Calculated properties

## V2CrCo(110) in P4/mmm, t_film = 4.1 Å
r2SCAN meta-GGA results
remark: doubtful
magnetic moment: 0.15 Bohr magnetons per atom

## Ru2CuAl3, slab model of the (010) surface, ~12 Å thick ({110} of the parent cubic lattice), outermost Ru replaced by Co
HISS results
magnetic moment: 0.28 Bohr magnetons per atom